Computed values

crystal & space group & case & theory & result \\
\hline
SiGe5N8 & Pm & Sb substituting for Ge (site 2 of 5), 20% Sb & PBE0 & calculated gap between filled and empty levels 1.480 eV; net spin moment of the cell 0.997 μB; largest spin moment on one atom 0.329 μB \\
Cs$_{2}$SnGeBrCl$_{5}$ & Pmmm & - & HSE06 & calculated band gap 0.7 eV \\
alpha-Pt$_{2}$Si & - & - & revTPSS & density of states within about 0.4 eV of the Fermi level 0.265 states/eV per atom \\
CdZn5O6 & P3m1 & P substituting for O (site 4 of 6), 1 in 24 & PBE & calculated gap between filled and empty levels 0.000 eV \\